Calculated properties

Q: What does r2SCAN give for an O atom (bonded to 1 In, 1 Ga and 2 Zn; 2.89 Å from the defect) at interstitial H (charge -1; as a hydroxyl; nearest metals Ga at 2.4 Å, Ga at 2.5 Å, Ga at 2.7 Å, In at 2.8 Å and Ga at 2.9 Å) in InGaZnO4 in the amorphous state (remark: such values missed their lab check; a learned potential made the glass; it may ionize in a larger cell; metals trap two of the electrons, and in HSE06 such forms are almost never as stable as charge +1)?
A: The ¹⁷O quadrupolar coupling constant C_Q is -2.82 MHz and the electric field gradient asymmetry parameter is 0.62.